{"compound": "corundum-type Ti2O3", "space_group": "R-3c", "system": "(0001) surface, 4.6 Å film", "method": "DFT (PBE)", "remark": "doubtful: it includes the strain energy of another functional's geometry", "surface energy γ [J/m^2]": 1.1}